When the reaction in which the OH⁻ anion, accompanied by the N(CH3)4⁺ cation, splits the Si–C bond of Si(OH)F2–CH3 (a cluster model of a low-permittivity organosilicate) in water (associative reaction path, 1 M etchant as a preformed complex, 3 added explicit waters) is calculated with LC-ωPBE-D3(BJ)/SMD//B3LYP-D4 (remark: this method missed its lab check; the change with temperature is unreliable), the decadic logarithm of the Eyring–Polanyi rate per bond in s⁻¹ at 80 °C with the pre-formed etchant complex at 1 mol dm⁻³ is -8.8. We ran PBE0-D3(BJ)/SMD//B3LYP-D4 on Si(CH3)2(OH)–OSi(OH)3 + F⁻(aq) (Si–O cleavage, low-k OSG cluster model) (with 3 extra explicit water molecules and 1 M etchant, via an associative route) (remark: this method missed its lab check; the change with temperature is unreliable) and found that its log10(k_Eyring/s⁻¹) per bond at 80 °C with 1 mol/L etchant is -0.3. We ran r²SCAN-D4/SMD//B3LYP-D4 on the aqueous TaO(OH)2-OTaO(OH)2 + HF reaction (Ta–O cleavage, Ta2O5 cluster model) (no additional explicit H2O molecules, 1 mol/L etchant, path in which the incoming group first binds to the metal) (remark: this method missed its lab check; the change with temperature is unreliable; the metal has fewer neighbors than in many solids, so may react far more easily than its film; the metal may hold too few waters; ωB97M-V's barriers on metals are below measured ones; forms with a further bridge, which can be much lower, were left out) and found that its log10(k_Eyring/s⁻¹) per bond at 80 °C with 1 mol/L etchant is 2.8. When Si(OH)3–CH3 + F⁻(aq) (Si–C cleavage, low-k OSG cluster model) (with 4 extra explicit water molecules and 1 M etchant, via an associative route) is calculated with PBE0-D3(BJ)/SMD//B3LYP-D4 (remark: this method missed its lab check; the change with temperature is unreliable), the log10(k_Eyring/s⁻¹) per bond at 80 °C with 1 mol/L etchant is -11.9. We ran LC-ωPBE-D3(BJ)/SMD//B3LYP-D4 on the aqueous-phase reaction of Si(OH)F2-OH with HF and H3O⁺ that breaks the Si–O bond (associative reaction path, 1 M etchant as a preformed complex, 3 added explicit waters) (remark: this method missed its lab check) and found that its decadic logarithm of the Eyring–Polanyi rate per bond in s⁻¹ at 25 °C with the pre-formed etchant complex at 1 mol dm⁻³ is 4.0. We ran PBE0-D3(BJ)/SMD//B3LYP-D4 on the Si-O bond-breaking step in the wet etch of Si(CH3)2(OH)-OSiH3 (low-k organosilicate glass cluster model) by aqueous HF with HCl (associative reaction path, 1 M etchant as a preformed complex, 3 added explicit waters) (remark: this method missed its lab check; the change with temperature is unreliable) and found that its decadic logarithm of the Eyring–Polanyi rate per bond in s⁻¹ at 80 °C with the pre-formed etchant complex at 1 mol dm⁻³ is 1.0. When the breaking of the Ge-O bond in a cluster model of GeO2, GeF3-OGe(OH)3, by aqueous H2O2 along a pathway that preserves the latter's O-O bond (with 3 extra explicit water molecules and 1 M etchant, via an associative route) is calculated with PBE0-D3(BJ)/SMD//B3LYP-D4 (remark: this method missed its lab check; the change with temperature is unreliable), the log10(k_Eyring/s⁻¹) per bond at 80 °C with 1 mol/L etchant is 6.8. When cleavage of the Ge-Ge linkage in Ge(OGeH3)(GeH3)2-GeH3, a cluster model of Ge beneath its native oxide, by aqueous HF2⁻ (extra explicit H2O: 3, etchant: 1 mol/L, pathway: direct, no adduct) is calculated with PBE0-D3(BJ)/SMD//B3LYP-D4 (remark: this method missed its lab check; the change with temperature is unreliable; ωB97M-V's barriers for Ge and SiGe are far above those from measured etch rates), the log10(k_Eyring/s⁻¹) per bond at 80 °C with 1 mol/L etchant is -7.6.